HSE06 with spin–orbit coupling run on interface of SiSn (12.5% Sn) with SiGe (81.25% Ge) on Ge(001) finished: theoretical energy gap of the second layer = 0.824 eV
HSE06 with spin–orbit coupling run on In0.125Al0.6875Ga0.1875N/In0.25Al0.75N on GaN(0001) finished: theoretical energy gap of the second layer = 3.569 eV